Simulation summary

Formula	Symmetry	Method	Refractive index along the a axis at 589 nm	Refractive index n along [010] at λ = 589 nm	Refractive index nc at 589 nm
Rb4OSe	No. 70	r2SCAN+rVV10 shifted to the HSE06 gap	1.91	1.88	1.90